First-principles data

Ni4GaAs (Pmn21) by DFT-r2SCAN => shear modulus G 42.6 GPa, tensile modulus 118 GPa